vacant O site near the interface of SiO$_{2}$ on both polar faces of Al$_{0.25}$Ga$_{0.75}$N, amorphous SiO$_{2}$ on Al$_{0.25}$Ga$_{0.75}$N(0001) (metal polarity), interface 1, 5.6 Å into the SiO$_{2}$, Si coordination 2; HSE06 (remark: one site in one model; not converged with the cell's size; this method missed its lab check); ε(+2/+1) − E$_{VBM}$, Al$_{0.25}$Ga$_{0.75}$N: 2.79 eV; depth of the (+2/+1) level below the Al$_{0.25}$Ga$_{0.75}$N conduction band minimum: 0.93 eV; thermodynamic charge-state transition energy (+2/+1) measured from the valence band top of amorphous SiO$_{2}$: 3.81 eV; E$_{CBM}$(a-SiO$_{2}$) − ε(+2/+1): 3.66 eV; ε(+1/0) − E$_{VBM}$, Al$_{0.25}$Ga$_{0.75}$N: 2.84 eV; depth of the (+1/0) level below the Al$_{0.25}$Ga$_{0.75}$N conduction band minimum: 0.88 eV